Simulation summary

Crystal & Case & Method & Remark & seg. energy w.r.t. film centre (negative = favourable) [eV per N] \\
\hline
a free-standing (001) film of 6 cation layers cut from antipolar orthorhombic (Pbca) ZrO2 & indexed on a 10.1 × 5.3 × 5.1 Å cell, bare, doped with 2 N for O and 1 O vacancy per 53 Å² cell, dopants in the second cation layer & one-shot HSE06 on r²SCAN+rVV10 orbitals and geometries & the same calculation in r2SCAN+rVV10 missed its lab check; includes a lasting rearrangement of the host; includes a move of the O vacancy to the surface; the doped film is only metastable with the dopants in the middle; includes a rearrangement of a face with the dopants in the middle & -0.406 \\